Simulation summary

When RbAgZrTe3 (P21/m) is calculated with r2SCAN, the calculated density is 5.54 g cm⁻³, the energy relative to competing phases is -10 meV/atom and the atomization energy per atom is 3.65 eV atom⁻¹.
We ran r2SCAN on Mg2SnSe4 (Pnma) and found that its calculated density is 4.54 g cm⁻³, its energy relative to competing phases is 7 meV/atom and its atomization energy per atom is 3.41 eV atom⁻¹.
We ran r2SCAN on double perovskite NaGdMgWO6 and found that its calculated density is 6.95 g cm⁻³, its energy relative to competing phases is -20 meV/atom and its atomization energy per atom is 6.08 eV atom⁻¹.
We ran r2SCAN on Y3InO6 (P1) and found that its calculated density is 5.47 g cm⁻³, its energy relative to competing phases is 26 meV/atom and its atomization energy per atom is 6.52 eV atom⁻¹.
When Li2MgSnSe4 (I-4) is calculated with r2SCAN+rVV10, the calculated density is 3.86 g cm⁻³, the energy relative to competing phases is -9 meV/atom and the atomization energy per atom is 3.50 eV atom⁻¹. In the lab, Li2MgSnSe4 (orthorhombic) shows a density of 3.867 g/cm³ (calculated from X-ray cell).
When Ag2InGaTe4 (I-4) is calculated with r2SCAN+rVV10, the calculated density is 5.95 g cm⁻³, the energy relative to competing phases is 2 meV/atom and the atomization energy per atom is 3.07 eV atom⁻¹.
We ran r2SCAN+rVV10 on Pr3NbO4Br6 (P63/m) and found that its calculated density is 5.68 g cm⁻³ and its energy relative to competing phases is 9 meV/atom.
We ran r2SCAN on PmPd2Au4 (I4/mmm) and found that its calculated density is 14.51 g cm⁻³, its energy relative to competing phases is -10 meV/atom and its N(EF) is 0.41 per eV per atom.
We ran r2SCAN on AgAlGeSe4 (I-4) and found that its calculated density is 4.88 g cm⁻³, its energy relative to competing phases is -1 meV/atom and its atomization energy per atom is 3.48 eV atom⁻¹.
When CdSnS (P21/m) is calculated with r2SCAN+rVV10, the calculated density is 5.86 g cm⁻³, the energy relative to competing phases is 317 meV/atom, the atomization energy per atom is 2.81 eV atom⁻¹ and the N(EF) is 0.27 per eV per atom.
When alpha-Mg2SiO4 is calculated with r2SCAN, the calculated density is 3.25 g cm⁻³, the energy relative to competing phases is -27 meV/atom and the atomization energy per atom is 5.85 eV atom⁻¹. Experiment gives it a density of 3.21 g/cm³ (orthorhombic, 298 K).
We ran PBEsol on VCr2AlB4 (Pmmm) and found that its calculated density is 5.41 g cm⁻³, its energy relative to competing phases is -19 meV/atom and its N(EF) is 0.39 per eV per atom.
When Rb2PdSe2 (Immm) is calculated with r2SCAN+rVV10, the calculated density is 5.02 g cm⁻³, the energy relative to competing phases is -53 meV/atom and the atomization energy per atom is 3.35 eV atom⁻¹.
We ran r2SCAN on Hf3GeO8 (I-42m) and found that its calculated density is 9.45 g cm⁻³, its energy relative to competing phases is 14 meV/atom and its atomization energy per atom is 7.12 eV atom⁻¹.
We ran r2SCAN on Pd5AuBi2 (Pmma) and found that its calculated density is 13.33 g cm⁻³, its energy relative to competing phases is 22 meV/atom, its atomization energy per atom is 3.75 eV atom⁻¹ and its N(EF) is 0.37 per eV per atom.
We ran r2SCAN+rVV10 on CsCu2Ti2Te8 (Cm) and found that its calculated density is 5.74 g cm⁻³, its energy relative to competing phases is 1 meV/atom, its atomization energy per atom is 3.60 eV atom⁻¹ and its N(EF) is 0.22 per eV per atom.
We ran r2SCAN+rVV10 on Ru2TiGe (Fm-3m) and found that its calculated density is 9.80 g cm⁻³, its energy relative to competing phases is -217 meV/atom and its atomization energy per atom is 6.36 eV atom⁻¹.
We ran r2SCAN on Rb2Nb3F9 (C2/m) and found that its calculated density is 4.17 g cm⁻³, its energy relative to competing phases is -14 meV/atom and its atomization energy per atom is 5.08 eV atom⁻¹.
We ran r2SCAN+rVV10 on Au3SnBi2 (Cmcm) and found that its calculated density is 12.81 g cm⁻³, its energy relative to competing phases is -2 meV/atom, its atomization energy per atom is 3.38 eV atom⁻¹ and its N(EF) is 0.39 per eV per atom.
We ran r2SCAN on ZrMnFe (Cmcm) and found that its calculated density is 7.14 g cm⁻³, its energy relative to competing phases is 72 meV/atom, its atomization energy per atom is 4.64 eV atom⁻¹ and its N(EF) is 0.82 per eV per atom.
We ran r2SCAN on Ti5Mn4Cu (P4/mmm) and found that its calculated density is 6.32 g cm⁻³, its energy relative to competing phases is 10 meV/atom, its atomization energy per atom is 4.14 eV atom⁻¹ and its N(EF) is 0.93 per eV per atom.
We ran r2SCAN on Zr4BN3 (C2/m) and found that its calculated density is 6.84 g cm⁻³, its energy relative to competing phases is 43 meV/atom, its atomization energy per atom is 7.06 eV atom⁻¹ and its N(EF) is 0.26 per eV per atom.
We ran r2SCAN+rVV10 on SrSbSe3 (P212121) and found that its calculated density is 5.40 g cm⁻³, its energy relative to competing phases is -18 meV/atom and its atomization energy per atom is 3.70 eV atom⁻¹.
When ramsayite (Na2Ti2Si2O9) is calculated with r2SCAN+U, the calculated density is 3.44 g cm⁻³ and the energy relative to competing phases is -26 meV/atom. In experiments on it, the density is 3.43 g/cm³ (ramsayite, mineral specific gravity).
When MnCo7 (Fm-3m) is calculated with r2SCAN, the calculated density is 8.70 g cm⁻³, the energy relative to competing phases is 58 meV/atom, the atomization energy per atom is 4.54 eV atom⁻¹ and the N(EF) is 0.69 per eV per atom.
We ran r2SCAN+rVV10 on Pt2InSe3 (P-3m1) and found that its calculated density is 9.73 g cm⁻³, its energy relative to competing phases is 8 meV/atom, its atomization energy per atom is 4.34 eV atom⁻¹ and its N(EF) is 0.26 per eV per atom.
When Au7Hg (Fm-3m) is calculated with r2SCAN+rVV10, the calculated density is 18.59 g cm⁻³, the energy relative to competing phases is 16 meV/atom, the atomization energy per atom is 3.42 eV atom⁻¹ and the N(EF) is 0.31 per eV per atom.
We ran r2SCAN on ZrGeO4 (I41/a) and found that its calculated density is 6.02 g cm⁻³, its energy relative to competing phases is -15 meV/atom and its atomization energy per atom is 6.29 eV atom⁻¹.
When Dy4Ni3Ge (Pmm2) is calculated with r2SCAN+rVV10, the calculated density is 9.24 g cm⁻³, the energy relative to competing phases is 40 meV/atom and the N(EF) is 0.67 per eV per atom.
When In3SbS6 (P21/m) is calculated with r2SCAN+rVV10, the calculated density is 4.76 g cm⁻³, the energy relative to competing phases is 32 meV/atom and the atomization energy per atom is 3.55 eV atom⁻¹.
We ran HSEsol on Cd8Si9Sb15 (C2) (no spin) and found that its calculated density is 5.36 g cm⁻³.
We ran r2SCAN+rVV10 on NaHoO2 (C2/c) and found that its calculated density is 6.93 g cm⁻³ and its energy relative to competing phases is -133 meV/atom.